| crystal | space group | functional | theoretical least direct gap [eV] | density [g/cm³] | energy above competing phases [meV/atom] |
|---|---|---|---|---|---|
| ZrMoO4 | I41/amd | HSEsol | 3.01 | 6.86 | 79 |